Computed values

amorphous indium gallium zinc oxide with an atomic ratio of In:Ga:Zn = 5:1:6, In atom (neighbours O at 2.13, 2.22, 2.25, 2.26 and 2.31 Å; H at 1.89 Å; nearest metal Zn at 3.15 Å; 1.89 Å from the defect) at interstitial H (charge -1; as H on metal; nearest metals In at 1.9 Å, In at 2.0 Å, In at 2.2 Å, Zn at 2.9 Å and In at 3.5 Å) by HSE06 on r2SCAN geometries (remark: such values missed their lab check, which had only other elements; a learned potential made the glass; usually not the lowest form at this charge; includes a lasting rearrangement of the glass) => quadrupole coupling C_Q of ¹¹⁵In -181 MHz, field-gradient asymmetry η 0.13
amorphous InGaZnO4, In atom (bonded to 5 O at 2.05 to 2.37 Å), defect-free, quenched sample 5 by r2SCAN with semicore states (remark: such values missed their lab check, which had only other elements; a learned potential made the glass) => quadrupole coupling C_Q of ¹¹⁵In -278 MHz